Simulation summary

Within GGA-PBE, Ga substituting for Si (site 1 of 3) in SiO2 [C2] (1 in 8) is found to have a net spin moment of the cell of 1 μB and a largest spin moment on one atom of 0.218 μB.
A neutral Li vacancy (site 2 of 2) in Li2TaNbO6 [R3] (40-atom cell) was studied in GGA-PBE, where its net spin moment of the cell equals 1 μB and its largest spin moment on one atom equals 0.078 μB.
Within rSCAN, neutral interstitial F (F_i) in cotunnite-type calcium hydride (supercell of 24 atoms) is found to have a net spin moment of the cell of 1 μB and a largest spin moment on one atom of 0.086 μB.
Within GGA-PBE, C substituting for N (next to 4 Ge) in Ge5SiN8 [F-43m] (1 in 16) (remark: doubtful) is found to have a net spin moment of the cell of 0.492 μB and a largest spin moment on one atom of 0.115 μB.
Ag substituting for Zn in ZnGeN2 [R3m] (1 in 7) was studied in GGA-PBEsol (remark: doubtful: the moment doesn't fit the electron count, so bands are partly filled on this k-mesh), where its net spin moment of the cell equals 0.893 μB and its largest spin moment on one atom equals 0.153 μB.
Nb on the W site (Nb_W) in ordered W0.5Mo0.5O3 [Pc, No. 7] (substitution level 1/4) was studied in GGA-PBEsol (remark: doubtful: the moment doesn't fit the electron count, so bands are partly filled on this k-mesh), where its net spin moment of the cell equals 0.538 μB and its largest spin moment on one atom equals 0.049 μB.
Within GGA-PBE, V substituting for Sn (next to 6 Se) in a sheet of Sn2Se3S (1 in 12) (remark: doubtful) is found to have a net spin moment of the cell of 1 μB.
The neutral Si vacancy (V_Si) in titanium orthosilicate (TiSiO4) [F-43m, No. 216] (supercell of 24 atoms) was studied in LDA, where its net spin moment of the cell equals 4 μB and its largest spin moment on one atom equals 0.684 μB.
Within RPBE, the neutral Ge vacancy (V_Ge) (site 3 of 3) in Ge3Si11 [Cm, No. 8] (supercell of 56 atoms) is found to have a net spin moment of the cell of 0.088 μB and a largest spin moment on one atom of 0.009 μB.
The neutral P vacancy (V_P) in ordered In0.5Al0.5P0.5Sb0.5 [R3m, No. 160] (supercell of 28 atoms) was studied in mBJ (remark: doubtful), where its net spin moment of the cell equals 0.250 μB and its largest spin moment on one atom equals 0.025 μB.
A neutral Si vacancy in willemite-II Si3N4 [I-43d] (28-atom cell) was studied in GGA-PBE, where its net spin moment of the cell equals 4 μB and its largest spin moment on one atom equals 0.578 μB.
Within vdW-DF, the neutral Mg vacancy (V_Mg) (4-fold site) in Mg2PtO4 [Imma, No. 74] (supercell of 28 atoms) (remark: doubtful: the moment doesn't fit the electron count, so bands are partly filled on this k-mesh) is found to have a net spin moment of the cell of 1.177 μB and a largest spin moment on one atom of 0.361 μB.
Vanadium on the Zn site in Cd2ZnSeTe2 [Imm2, No. 44] (substitution level 1/5) was studied in GGA-PBE, where its net spin moment of the cell equals 2.998 μB and its largest spin moment on one atom equals 2.765 μB.
Within r²SCAN, P on the S site (P_S) in a sheet of indium monosulfide (InS) (with 25% phosphorus) (remark: doubtful: the moment doesn't fit the electron count, so bands are partly filled on this k-mesh) is found to have a net spin moment of the cell of 0.861 μB and a largest spin moment on one atom of 0.233 μB.
The neutral K vacancy (V_K) (next to 6 Cl) in K3Cl2Br [P-6m2, No. 187] (supercell of 24 atoms) was studied in PBE+D3(BJ), where its net spin moment of the cell equals 0.922 μB and its largest spin moment on one atom equals 0.151 μB.
Se on the Cl site (Se_Cl) in corderoite (Hg3S2Cl2) (with 12.5% selenium) was studied in r²SCAN, where its net spin moment of the cell equals 1 μB and its largest spin moment on one atom equals 0.537 μB.
Sr on the K site (Sr_K) in KB3H3 [Fm-3m, No. 225] (substitution level 1/8) was studied in GGA-PBEsol (remark: doubtful: the moment doesn't fit the electron count, so bands are partly filled on this k-mesh), where its net spin moment of the cell equals 0.851 μB and its largest spin moment on one atom equals 0.108 μB.
Within PBEsol+D3(BJ), Sb substituting for Si in SrSiO3 [Pm-3m] (1 in 8) (remark: doubtful) is found to have a net spin moment of the cell of 0.478 μB and a largest spin moment on one atom of 0.146 μB.
A neutral Hf vacancy in HfSnO4 [Cmmm] (24-atom cell) was studied in GGA-PBE, where its net spin moment of the cell equals 3.967 μB and its largest spin moment on one atom equals 0.590 μB.
Within GGA-PBE, Bi on the Hf site (Bi_Hf) in zircon-type hafnium silicate (substitution level 1/6) (remark: doubtful) is found to have a net spin moment of the cell of 0.098 μB and a largest spin moment on one atom of 0.024 μB.
The neutral B vacancy (V_B) in strontium hexaboride (SrB6) [Pm-3m, No. 221] (supercell of 56 atoms) was studied in optB88-vdW (remark: doubtful), where its net spin moment of the cell equals 0.430 μB and its largest spin moment on one atom equals 0.194 μB.
Within revPBE+D3(BJ), As on the Se site (As_Se) (5-fold site) in ordered Sb2S1.5Se1.5 [Pmc21, No. 26] (substitution level 1/12) (remark: doubtful: the moment doesn't fit the electron count, so bands are partly filled on this k-mesh) is found to have a net spin moment of the cell of 0.699 μB and a largest spin moment on one atom of 0.280 μB.
Within r²SCAN, the neutral Ga vacancy (V_Ga) (site 1 of 2) in ordered Ga0.5Al0.5As [P1, No. 1] (supercell of 32 atoms) (remark: doubtful: the moment doesn't fit the electron count, so bands are partly filled on this k-mesh) is found to have a net spin moment of the cell of 2.651 μB and a largest spin moment on one atom of 0.286 μB.
Ga substituting for Mg in MgSiO3 [C2/m] (1 in 6) was studied in GGA-PBE (remark: doubtful), where its net spin moment of the cell equals 0.463 μB and its largest spin moment on one atom equals 0.184 μB.
Neutral antisite Li on the Cu sublattice (Li_Cu) in lithium cuprate (Li2CuO2) [Immm, No. 71] (supercell of 25 atoms) was studied in r2SCAN+D4, where its net spin moment of the cell equals 3 μB and its largest spin moment on one atom equals 0.538 μB.
S on the N site (S_N) (site 1 of 6) in ScGaAlN3 [P3m1, No. 156] (with 5.56% sulfur) was studied in GGA-PBE (remark: doubtful: the moment doesn't fit the electron count, so bands are partly filled on this k-mesh), where its net spin moment of the cell equals 0.750 μB and its largest spin moment on one atom equals 0.152 μB.
The neutral Cl vacancy (V_Cl) (site 3 of 3) in ordered K0.2Na0.8Cl [Immm, No. 71] (supercell of 30 atoms) was studied in PBE0 (remark: doubtful), where its net spin moment of the cell equals 0.000 μB and its largest spin moment on one atom equals 0.000 μB.